crystal, symmetry, system, functional, lattice constant a [Å], lattice constant c [Å], mean distance from the doped site to its 6 nearest neighbours [Å], change in volume per atom [%]
corundum-type indium sesquioxide, R-3c, "germanium-for-indium substitution (GeIn), site fraction 1/12", DFT-r2SCAN, 5.494, 14.53, 1.974, -1.271